Simulation summary

Formula; Symmetry; Case; Method; Remark; Result
otherwise clean germanium (001)-(2×1) surface; -; "reaction SiHCl2* → SiCl2* + H* (decomposition of an adsorbed fragment; the group's H moves to a surface Ge atom that is bonded to its site, and its Si atom bonds to a surface Ge atom that is bonded to its site) at neighbouring atoms of two dimers in one row (Ge-SiHCl2 and Ge-H), surface supercell of 2.56 nm²"; transition-state theory on rev-vdW-DF2//r2SCAN+rVV10; "r2SCAN+rVV10 missed its lab check on barriers; the reference surface relaxed to a lower form"; "log10 of the rate constant in s⁻¹ at 300 °C 6.1; log10 of the rate constant in s⁻¹ at 400 °C 7.1; log10 of the rate constant in s⁻¹ at 500 °C 7.8"
single tungsten adatom on Ru(0001) whose surface layer is a quarter Cr; -; -; PBEsol; "not checked against measurements; the added element's arrangement is assumed"; activation energy for adatom hopping along the easiest direction 0.784 eV
Hf(NH)F₄* dissociation to Hf(NH)F₃* + F* on the HfN(100) surface exposing both Hf and N; -; -; harmonic transition-state theory on r2SCAN+rVV10//rev-vdW-DF2; the same calculation in rev-vdW-DF2 missed its lab check on barriers; "log10(k_f/s⁻¹) at 200 °C -1.9; log10(k_f/s⁻¹) at 300 °C 0.7; log10(k_f/s⁻¹) at 400 °C 2.5; log₁₀(k_−1/s⁻¹), reverse step, per site with θ = 1 for each reacting adsorbate, T = 300 °C 4.9"
Al3 Nb1; I4/mmm, no. 139; Zn solute, element-rich limits at μ_i = μ_i(pure element) or where a vacancy formation energy reaches zero, other compounds neglected; r2SCAN; this method missed its lab check; "equilibrium activation energy Q for diffusion via Al vacancies in the Nb-rich limit, measured from its lowest-energy site 3.08 eV; equilibrium activation energy for diffusion by the Al vacancy mechanism, relative to its most stable site (Al-rich limit) 3.72 eV"
unsupported 8-cation-layer slab model of the (110) surface of cubic fluorite CeO₂ (Fm-3m); -; replacement of 3 O by 2 N at an areal density of 1 per 42 Å² on each face; r2SCAN+rVV10; "not checked against measurements; the k-mesh can miss a band edge"; χ (bulk CBM, two-surface average) 2.64 eV
Al1 C1 Ta2; P6₃/mmc, no. 194; vacancy-mediated vanadium diffusion, Al-site substitutional–vacancy pair, vacancy also on the Al site; r2SCAN; not checked against measurements; solute–vacancy binding enthalpy at 0 K (positive when the pair is bound) -0.05 eV
(011̄2) surface of InF₃; -; "ligand transfer F* + TiCl4 → Cl* + TiFCl3, which hands Cl to a top In atom (originally bonded to 6 F; already with 2 Cl in place of as many F), cell area 1.17 nm²"; HSE06-D3(BJ)//r2SCAN+rVV10; "r2SCAN+rVV10 missed its lab check on barriers; a higher saddle may lie on the way; a lower path may exist; no saddle was found; the ligand ends on another atom"; maximum energy climb along the path through desorption, from any state to a later one 1.54 eV
the gas-phase reaction TiCpH3 → TiCpH2 + H; -; -; a collision-limit estimate on ωB97M-V//PBE0-D3(BJ); not checked against measurements; "log10 of an upper bound on the high-pressure rate constant in s⁻¹ at 200 °C -8.3; log10 of an upper bound on the high-pressure rate constant in s⁻¹ at 300 °C -3.9; log10 of an upper bound on the high-pressure rate constant in s⁻¹ at 400 °C -0.8"
the gas-phase dissociative electron attachment e⁻ + TeCl(OSiMe3) → Te(OSiMe3)⁻ + Cl; -; -; PBE0-D3(BJ)//ωB97X-D3(BJ); not checked against measurements; thermochemical threshold at 0 K 0.80 eV
AlN(10-10), with one F on each top Al and one H on each top N; -; "surface F atom (bonded to Al, and to Mo of the adsorbate; level with the adsorbate-free surface's top heavy atom; one of 2 alike) beside intact adsorbed MoO2Cl2, adsorbed at an areal density of 1.08/nm²"; r2SCAN ΔSCF on r2SCAN+rVV10 geometries; its lab check passed, but had no case like this; binding energy E_b of the fluorine 1s level with respect to the vacuum level of the surface without adsorbates (calibrated to one measured line) 692.02 eV
freestanding (001)-oriented film of TiO₂ in the α-PbO₂ structure (Pbcn, 6 cation layers thick); -; Miller indices referred to a 4.5 × 5.5 × 4.9 Å cell, 2×1 surface cell, 2 HF adsorbed per 50 Å² cell on each surface; one-shot HSE06 on r2SCAN+rVV10 orbitals and geometries; "not checked against measurements; sensitive to the arrangement of H; the k-mesh can miss a band edge"; ionization energy averaged over both surfaces 8.73 eV
ferroelectric Pca21-phase Hf₀.₅Zr₀.₅O₂ with uncompensated V_O (3.12% of O sites); -; uniform cation-plane-crossing switching path through Pbcm (oxygen crosses), (001) film, ε_biax = -2%, one quasirandom Hf₁₆Zr₁₆O₆₂ cell; r2SCAN+rVV10; "this method missed its lab check; real films switch at far lower fields"; "intrinsic coercive field from max. dE/dP along the path, forward switching 17.4 MV/cm; intrinsic coercive field from the maximum slope of the switching path, backward 17.2 MV/cm"
amorphous phase of In-Ga-Zn-O with 1:4:1 cation stoichiometry; -; "O atom (bonded to 1 In, 1 Ga and 1 Zn; to 1 In, 2 Ga and 1 Zn without the defect; 3.81 Å from the defect) at interstitial H (charge -1; as a hydroxyl; nearest metals Ga at 2.5 Å, Ga at 2.6 Å, In at 2.8 Å, Ga at 2.8 Å and Ga at 3.6 Å)"; HSE06 on r2SCAN geometries; "such values missed their lab check; a learned potential made the glass; metals trap two of the electrons, and in HSE06 such forms are almost never as stable as charge +1; the sign means little, as η is near 1"; ¹⁷O quadrupolar coupling constant C_Q -4.80 MHz
h-BN; P6₃/mmc, no. 194; B antisite on the N site next to an O substitutional on N, at the measured lattice, charge 0, spin 1/2, about C1 symmetry, nucleus: B with 3 B at 1.55 to 1.58 Å, part of the defect and with the most spin; r2SCAN on HSE06 geometries; in a test radical the isotropic part was over 25% off the all-electron value; "¹¹B Fermi contact term A_iso 47.7 MHz; A_dip(¹¹B) (A∥ = A_iso + 2A_dip) 25.2 MHz"
β-Ga₂O₃; C2/m, no. 12; In substitutional on Ga next to interstitial O, lowest-energy structure taken separately for each charge; HSE06; "the pair may not be bound; it may have changed its form; not checked against measurements"; thermodynamic transition level ε(0/-2) relative to the valence band maximum under -2% biaxial strain in the (001) plane 3.040 eV
Re; P6₃/mmc, no. 194; vacancy-mediated Ir diffusion, Re-site substitutional–vacancy pair, vacancy also on the Re site; r2SCAN; not checked against measurements; "migration barrier in all three dimensions 2.45 eV; energy of the highest solute–vacancy exchange transition state above the lowest-energy solute–vacancy pair 2.45 eV; solute–vacancy binding enthalpy at 0 K (positive when the pair is bound) 0.04 eV"
amorphous In-Ga-Zn oxide (In:Ga:Zn = 2:1:1); -; "O atom (of a hydroxyl; neighbours In at 2.10 Å (which has 5 O), In at 2.17 Å (5 O), In at 2.27 Å (6 O); H at 0.997 Å; 1.0 Å from the defect) at interstitial H (charge +1; as a hydroxyl; nearest metals In at 2.4 Å, In at 2.5 Å, Ga at 2.6 Å, In at 2.8 Å and In at 3.0 Å), 1 eV broadening, energy scale calibrated to ZnO's measured peak"; r2SCAN with a full core hole; "such values missed their lab check; a learned potential made the glass"; "leading-edge position of the O K-edge XAS at σ_abs = 0.25 Mb 533.71 eV; normalized first moment of the O K-edge XAS spectrum over 528–548 eV 539.45 eV; X-ray absorption peak energy E_p (O K edge, 1st of 2 peaks) 538.0 eV; hν at the 2nd of 2 O K-edge absorption maxima 539.5 eV"
otherwise H-covered Si(001)-2×1; -; band of the Si-H stretch of SiH bonded to three Si (one mode per cell) at the reacting site after the step BH3(g) → BH2* + H* (at neighbouring atoms of two dimers in one row (bare Si and bare Si)), 2.4 nm² cell; PBEsol; the product may have lower forms; harmonic frequency 2121 1/cm
SiC (4H polytype, (112̄0) face, H-covered); -; "reaction NH3(g) + H* → NH2* + H2(g) (exchange with a surface group; the two bonds swap partners) at a surface Si atom, simulation cell of area 1.07 nm²"; r2SCAN+rVV10; its k-points omit Γ, so the gap may be too wide; slab LUMO energy relative to vacuum after the reaction step (any gaseous product removed) -1.39 eV
hydroxylated α-cristobalite SiO₂(101) (single silanols, 4.9 OH/nm²); -; "band of the antisymmetric Mo-Cl stretch of Cl bonded to Mo (the lower in wavenumber of 2 such; one mode per cell) at the reacting site after the step O-MoCl4* + SiH4 → O-MoHCl3* + SiH3Cl (earlier: MoCl5 binds at O-H and loses Cl as HCl), simulation cell of 1.6 nm²"; r2SCAN+rVV10; the product may have lower forms; mean bond length ⟨r⟩ of the stretching bonds 2.311 Å
NH2 adsorbed on Ir(111) precovered with 1.2 (Cp) per nm²; -; 1.61 nm² cell; optB88-vdW//rev-vdW-DF2; "the same calculation in rev-vdW-DF2 missed its lab check on clean surfaces; the clean surface's cell may differ in width"; change in adsorption energy relative to the clean surface (positive = weaker binding) 0.17 eV
amorphous phase of In-Ga-Zn-O with 3:1:1 cation stoichiometry; -; "Ga atom (bonded to 6 O; to 5 O without the defect; 2.40 Å from the defect) at interstitial H (charge +1; as a hydroxyl; nearest metals Ga at 2.4 Å, Zn at 2.4 Å, Zn at 2.7 Å, In at 3.0 Å and In at 3.2 Å)"; HSE06 on r2SCAN geometries; "such values missed their lab check; a learned potential made the glass"; nuclear quadrupole coupling constant C_Q of ⁷¹Ga -7.6 MHz
adsorbate-free InP(110); -; reaction H2S → SH* + H* (dissociative adsorption), surface supercell of 1.47 nm²; transition-state theory on r2SCAN+rVV10; this method missed its lab check on barriers; common logarithm of the rate constant in s⁻¹ for the adsorbed reactant to cross the barrier at 400 °C 7.1
CH₂C(C)O* → CH₂CC* + O* step on a η2-CuAl(001) slab with Al/Cu termination, Miller indices referred to axes b < c < a; -; -; RPBE//rev-vdW-DF2; the surface itself rearranges; energy barrier for the surface reaction from the adsorbed initial state 1.41 eV
F on O's site in amorphous Ga-Zn oxide (Ga:Zn = 1:1); -; at an O site originally bonded to Ga at 1.85 Å, Ga at 1.89 Å, Zn at 2.12 Å, Zn at 2.25 Å; r2SCAN; "a learned potential made the glass; not checked against measurements; one site in one model"; Fermi level, counted upwards from the conduction band minimum, at which the ion takes two electrons and parts into a neutral O vacancy and a distant ion (charge +1) 0.48 eV
amorphous ZrO₂ film between (111)-oriented platinum electrodes; -; "O atom (bonded to 4 Zr at 2.07 to 2.43 Å; 3.7 Å into the amorphous ZrO2 from the electrode's outer plane) in a stack"; LAK ΔSCF on r2SCAN geometries; "atoms' shifts narrowly missed their lab check; one small model of the interface; the oxide's binding energies are probably too high"; O 1s CEBE (zero at E_F, scale calibrated to one measured line) 530.02 eV
phosphosilicate glass with one P to eight Si (modelled as Si32P4O74); -; reaction P=O + HCl → P(Cl)-OH of one molecule with one P=O bond, at one 1.45 Å bond picked as typical, with the attacked P bonded to O at 1.45, O at 1.55, O at 1.55 and O at 1.59 Å, and the double bond's O to 1 P; r2SCAN+rVV10; "the glass is a bond-switching model; rough, as the saddle's unstable mode wasn't resolved"; zero-point vibrational energy (ZPVE) correction to the saddle-point energy relative to the free molecule and the gas-free glass 0.12 eV
the reaction CH2CH* → CH2* + CH* on Si/Ti-terminated Ti5Si3(0001); -; -; optB88-vdW//rev-vdW-DF2; "not checked against measurements; the program warned about an electronic state"; energy of reaction with all species adsorbed separately -0.46 eV
Si vacancy near the SiO₂/Si₀.₇₅Ge₀.₂₅(110) interface (Si₀.₇₅Ge₀.₂₅ strained to Si); -; d_int = 2.9 Å (in Si₀.₇₅Ge₀.₂₅, from interface #1); HSE06; "one site in one model; one charge is only metastable; includes a wider rearrangement of the stack; its rebonding leaves an atom further out short of a bond; this method missed its lab check"; ε(+1/0) − E_VBM, Si₀.₇₅Ge₀.₂₅ -0.21 eV
a free-standing (001) film of 6 cation layers cut from monoclinic (P21/c) HfO2; -; 2×1 cell, bare, doped with 1 Al for Hf and 1 F for O per 53 Å² cell, dopants in the middle layers; r2SCAN+rVV10; not checked against measurements; "min. Al–F dist. 2.34 Å; average change in bond vectors far from the dopants 0.02 Å"
Mg-segregated Mo(110)/wz-AlN(0001̄) coincidence interface, N-terminated; -; solute coverage 1 atom per 0.84 nm², 6:5 coincidence cell, 19.5° rotation, AlN strained 1.4% and -0.6%; PBEsol; "the same calculation in r2SCAN missed its lab check; an idealized interface, with no sites tried inside the AlN"; Rice-Wang ΔW_sep per solute, solute retained on the cleaved Mo surface (< 0 embrittling) -0.25 eV
amorphous InZnO_x (In/Zn = 2/1); -; O atom (bonded to 4 In at 2.10 to 2.27 Å), pristine structure from quench run 6; r2SCAN; "such values missed their lab check; a learned potential made the glass"; "¹⁷O quadrupolar coupling constant C_Q -1.94 MHz; quadrupolar asymmetry 0.83"